Calculated properties

rhombohedral platinum cobalt oxide (PtCoO<sub>2</sub>) (R-3m, No. 166), delafossite structure, in shear on (0001) along [0-110], other stresses relaxed | r2SCAN (remark: run without spin, though a magnetic state lies lower at the highest stress) | interatomic distance of the most elongated Pt-O neighbor pair at 38.5% applied shear strain 2.258 Å